When S2Sb2Te (R3m, No. 160) is calculated with HSE06+D3(BJ) (remark: doubtful), the directionally averaged hole effective mass (harmonic mean) is 1.001 m₀.
When Pd substituting for Pt in ZrPtIn5 (P4/mmm) (1 in 4) is calculated with LDA, the density of states N(E) averaged over approximately EF ± 0.4 eV is 0.487 states/eV per atom.
We ran TASK on gallium antimonide(10-11) surface (R-3m, No. 166) (film thickness 11.1 Å) and found that its work function Φ is 4.46 eV. In experiments on GaSb (cubic, F-43m), the work function is 4.76 eV (300 K).
When AgHfZr2(110) surface (P4/mmm, No. 123) (film thickness 8.9 Å) is calculated with SevenNet-0 (machine-learned potential), the surface energy per unit area is 1.35 J m⁻².
When IrMgScZr (F-43m, No. 216) is calculated with r2SCAN, the volume is 18.8 Å³ per atom.
We ran BEEF-vdW on AgCaPb2 (P4/nmm, No. 129) and found that its density of states N(E) averaged over approximately EF ± 0.4 eV is 0.490 states/eV per atom.
We ran r2SCAN on a neutral O vacancy (next to 1 U) in a sheet of UB2O6 (27-atom cell) and found that its maximum site-projected spin moment is 1.782 μ_B.
We ran HSE06 on the (100) surface of TiAl3N4 (I4/mmm) (4.1 Å film) and found that its calculated bandgap is 0.00 eV.
We ran HSE06 on C3MoTi2(001) surface (Pnma, No. 62) (film thickness 4.6 Å) and found that its calculated bandgap is 0.00 eV.
We ran PBEsol+DMFT on InO4Ru(001) surface (P2/c, No. 13) (film thickness 5.2 Å) (remark: not the ground state) and found that its calculated bandgap is 0.00 eV.
When Ca3Pd4Zr(110) surface (P4/mmm, No. 123) (film thickness 9.6 Å) is calculated with r2SCAN, the surface energy per unit area is 0.89 J m⁻².
When ordered Cs0.5Rb0.5HBrCl (C2, No. 5) is calculated with HSE06, the volume is 32.3 Å³ per atom.
We ran SOGGA on Zr substituting for V (next to 3 F and 3 O) in V4O3F5 (Imm2) (1 in 12) (remark: doubtful: it includes the strain energy of another functional's geometry) and found that its energy of substitution is -1.80 eV.
When ordered Mg0.25Cd0.25Zn0.5O(100) surface (I-4m2, No. 119) (film thickness 8.8 Å) is calculated with r²SCAN+D3(BJ), the ionization potential is 4.68 eV.
We ran mTASK on neutral antisite hafnium on the indium sublattice in HfInNb (I4mm, No. 107) (27-atom supercell) and found that its density of states N(E) averaged over approximately EF ± 0.4 eV is 0.764 states/eV per atom.
When AgAuPd(100) surface (C2, No. 5) (film thickness 9.2 Å) is calculated with HSE06, the work function Φ is 4.81 eV.